Simulation summary

We ran LAK on Nb2Mo2GeSi7 (P4mm) and found that its density of states within about 0.4 eV of the Fermi level is 0.237 states/eV per atom.
We ran GGA-PBEsol on Ge2NiPt3Si2 (Pm) (+1.2% uniaxial strain along [001]) and found that its density of states within about 0.4 eV of the Fermi level is 0.297 states/eV per atom, its energy relative to the unstrained cell is 1.003 meV/atom and its uniaxial stress, positive in tension is 1.724 GPa.
We ran DFT-LDA on C7GeSi7Sn (P3m1) (-0.5% uniaxial strain along [0001]) and found that its density of states within about 0.4 eV of the Fermi level is 0.136 states/eV per atom, its energy relative to the unstrained cell is 0.391 meV/atom and its uniaxial stress, positive in tension is -2.130 GPa.
When Mo3S5Te3Ti (P3m1) is calculated with rev-vdW-DF2, the density of states within about 0.4 eV of the Fermi level is 0.327 states/eV per atom, the spin polarisation near the Fermi level is 6.76 % and the largest spin moment on one atom is 0.211 μB.
We ran revTPSS on Cr3Se4 (C2/m) (spins alternating (010) planes) and found that its density of states within about 0.4 eV of the Fermi level is 0.394 states/eV per atom, its largest spin moment on one atom is 3.157 μB and its energy relative to the ferromagnetic start is 26.78 meV per Cr atom. As measured, Cr3Se4 (C2/m) has an ordered moment of 4 μB (for Cr, 4.2 K, Cr I site).
We ran GGA-PBE on Mo2ReS8W (Pmm2) (+1.2% uniaxial strain along [010]) and found that its density of states within about 0.4 eV of the Fermi level is 0.237 states/eV per atom.
We ran LAK on C2HfW3 (P63/mmc) and found that its density of states within about 0.4 eV of the Fermi level is 0.657 states/eV per atom.
When Cd4Se3Sn2Te3 (Cm) (on the lattice of Sn2Ge4Se3Te3) is calculated with GGA-PBEsol, the density of states within about 0.4 eV of the Fermi level is 0.178 states/eV per atom.
We ran GGA-PBE on Cu3Ni3P4Cl4 (Imm2) and found that its density of states within about 0.4 eV of the Fermi level is 0.595 states/eV per atom.
We ran PW91 on AuIn4Ni7 (P-6m2) (at 8 GPa) and found that its density of states within about 0.4 eV of the Fermi level is 0.622 states/eV per atom.
We ran GGA-PBE on GeS2 (Pa-3) (on the lattice of SnS2) and found that its density of states within about 0.4 eV of the Fermi level is 0.739 states/eV per atom.
When Fe2Ga (Cmmm) is calculated with GGA-PBE, the density of states within about 0.4 eV of the Fermi level is 0.673 states/eV per atom and the largest spin moment on one atom is 2.211 μB.